Computed values

DFT-r2SCAN run on Se for Si in plane 1 (site 2, with 2 Ti and 3 Si as neighbours) at a contact of amorphous Ti0.50Si0.50 on Si, sample 13 finished: volume added by the dopant = 11.2 Å³, energy left once the dopant is taken out = -0.00037 eV, volume change left once the dopant is taken out, in size = 0.32 Å³
DFT-r2SCAN run on substitutional P on the Si site (site 3, 5 Ti and 2 Ge neighbors) in the amorphous Ti0.62(Si,Ge)0.38 contact film on Si0.5Ge0.5 (sample 1) finished: volume added by the dopant = 1.66 Å³, energy left once the dopant is taken out = 0.00098 eV, volume change left once the dopant is taken out, in size = 0.090 Å³
DFT-r2SCAN run on B substituting for Si in the amorphous Ti0.50(Si,Ge)0.50 film of a contact to Si0.5Ge0.5 (sample 4, site 1, 4 Ti and 3 Si neighbors) finished: volume added by the dopant = 0.874 Å³, energy left once the dopant is taken out = -0.00096 eV, volume change left once the dopant is taken out, in size = 0.56 Å³
DFT-r2SCAN run on As for Ge in the film (site 4, with 4 Ti, 1 Ge and 2 Si as neighbours) at a contact of amorphous Ti0.62(Si,Ge)0.38 on Si0.5Ge0.5, sample 1 finished: volume added by the dopant = -1.09 Å³, energy left once the dopant is taken out = 0.00057 eV, volume change left once the dopant is taken out, in size = 0.013 Å³
DFT-r2SCAN run on As for Si in plane 3 (site 1, with 4 Si as neighbours) at a contact of amorphous Ti0.33Si0.67 on Si, sample 3 finished: volume added by the dopant = 1.01 Å³, energy left once the dopant is taken out = 0.00089 eV, volume change left once the dopant is taken out, in size = 0.16 Å³
DFT-r2SCAN run on In-for-Si substitution in layer 2 of a-Ti0.50Si0.50/Si interface sample 19 (site 4, NN: 1 Ti + 4 Si) finished: volume added by the dopant = 7.42 Å³, energy left once the dopant is taken out = 0.00047 eV, volume change left once the dopant is taken out, in size = 0.0089 Å³
DFT-r2SCAN run on C for Si in plane 3 (site 3, with 4 Si as neighbours) at a contact of amorphous Ti0.50Si0.50 on Si, sample 7 finished: volume added by the dopant = -13.0 Å³, energy left once the dopant is taken out = 0.016 eV, volume change left once the dopant is taken out, in size = 2.2 Å³
DFT-r2SCAN run on Sb for Si in plane 1 (site 1, with 4 Si as neighbours) at a contact of amorphous Ti0.50Si0.50 on Si, sample 20 finished: volume added by the dopant = 7.11 Å³, energy left once the dopant is taken out = 0.00044 eV, volume change left once the dopant is taken out, in size = 0.0014 Å³